Calculated properties

Q: What does AM05 give for a neutral Ga-on-Rh antisite in VRh2Ga (P4/mmm) (32-atom cell, from the pure elements) (remark: doubtful: it includes the strain energy of another functional's geometry)?
A: The defect formation enthalpy ΔHf is 1.0 eV.

Q: What does HSE06+D3 give for a nanosheet of rhombohedral NbPo2H (R3m) (3-layer slab)?
A: The ionization potential (IP) is 4.5 eV.

Task: estimate the SCAN+rVV10 result for N-site S (3-fold site) in hexagonal W2N3 (P63/mmc) (substitution level 1/24).
Answer: mean density of states in a window of roughly ±0.4 eV centred on EF 0.316 states/eV per atom

Q: What does r2SCAN+SOC give for a (010)-oriented orthorhombic TiCuGe surface (Pnma) (thickness t = 3.8 Å)?
A: The mean density of states in a window of roughly ±0.2 eV centred on EF is 0.904 states/eV per atom.